compound  symmetry  theory  remark  E_mix (ref. Ba2UCoO6 and Sr2UCoO6, both Fm-3m) [meV/atom]
BaSrUCoO6  F-43m  PBEsol+U  doubtful: it includes the strain energy of another functional's geometry  3.228